r²SCAN+rVV10 gives a shorted capacitor of wurtzite AlN (0001) between Pt(111) electrodes (8 cation planes thick, fcc Pt strained to fit the film, single domain, with 1/3 O added for each outermost cation at its top interface, polarized away from the top interface, planes counted from the interface that the polarization points away from) (remark: not checked against measurements; an electrode reconstructed; an interface reacted) a density of states at the Fermi level in cation plane 1 of 0.0029 per eV per cation, a density of states at the Fermi level in cation plane 2 of 0.00053 per eV per cation, a density of states at the Fermi level in cation plane 3 of 5.9e-05 per eV per cation, a density of states at the Fermi level in cation plane 4 of 1.2e-05 per eV per cation, a density of states at the Fermi level in cation plane 5 of 3.8e-05 per eV per cation and a density of states at the Fermi level in cation plane 6 of 0.00024 per eV per cation.
binary-encounter-Bethe (BEB) theory on G0W0 levels//ωB97X-D3(BJ) predicts that gaseous GaMe3(OH2) (name: aquatrimethylgallium) (remark: this method missed its lab check) has a peak total electron-impact ionization cross section of 16.0 Å².
r²SCAN+rVV10 predicts that a gain peak (mostly the umbrella of CH3 bonded to three Mo) in the infrared difference spectrum (after less before, reacting groups only, field normal to the surface, 20 cm-1 line width) of the step InMe3 → InMe2* + Me* on bare molybdenum (110) substrate (supercell cross-section 1.1 nm²) (remark: not checked against measurements; the product may have lower forms) has an infrared intensity gained (per cell, as that of one line of the same height) of 9.6 km/mol.
HSE06 predicts that Y on Zr's site in monoclinic ZrO2 (P21/c) (charge +1, spin 1, about C1 symmetry, nucleus: O with 2 Zr at 2.12 to 2.14 Å, 1 O at 2.26 Å and 1 Y at 2.26 Å, 2.65 Å from the atom with the most spin) (remark: a lower, rearranged state exists) has a principal ¹⁷O hyperfine value (smallest in size) of 3.18 MHz, a principal ¹⁷O hyperfine value (middle in size) of 4.26 MHz, a principal ¹⁷O hyperfine value (largest in size) of -107 MHz and a core-polarization part of the isotropic ¹⁷O hyperfine coupling of 31.5 MHz.